compound, case, method, remark, result
sinoite (Si2N2O), "N_O, charge state +1, S = 1, approximately Cs symmetry", HSE06 hybrid DFT, "HSE06, which gave the structure, may spread the hole too far", total net spin on nitrogen atoms 1.99 electrons; total net spin on oxygen atoms 0.03 electrons; total net spin on silicon atoms -0.02 electrons
β-Si3N4, "N_i, charge state +2, total spin 1/2, point group approx. Cs", DD-PBE0 on HSE06 geometries, -, total net spin on nitrogen atoms 0.93 electrons; total net spin on silicon atoms 0.07 electrons